Simulation summary

Formula & Symmetry & Functional & Vacuum level offset ΔE$_{vac}$ between the two sides of an isolated layer [eV] \\
\hline
indium sulfide (InS) & P6$_{3}$/mmc & vdW-DF3-opt2 & 0.00 \\